When tetragonal Sr2FeSbO6 (space group I4/m) is calculated with r²SCAN+U, the magnetic moment per atom is 0.00 μB/atom.
When Y4MgMn3O12 (space group P-1) is calculated with r²SCAN+U shifted to the HSE06 gap, the long-wavelength limit of the optical refractive index n∞ is 2.31, the optical permittivity ε_opt is 5.35, the refractive index n (λ = 589 nm) is 2.68, the birefringence Δn at long wavelengths is 0.141, the birefringence Δn at 589 nm is 0.440 and the photon energy at which the direct absorption coefficient reaches 1 μm⁻¹ is 1.93 eV.
When tetragonal Rb3Cr2Cl7 (space group I4/mmm) is calculated with r²SCAN+U+rVV10, the ωp is 1.65 eV, the root-mean-square Fermi velocity is 4.44 ×10⁵ m/s, the bulk resistivity × electron mean free path is 94.8 ×10⁻¹⁶ Ω m², the lowest free-carrier plasma energy is 0.14 eV, the maximum Drude plasma frequency is 2.01 eV and the ρ × λ (best axis) is 63.4 ×10⁻¹⁶ Ω m².
When Ti6IrN (space group P-1) is calculated with DFT-r2SCAN, the elastic constant C45 is 0.4 GPa, the elastic constant C46 is 5.3 GPa and the elastic constant C56 is 12.6 GPa.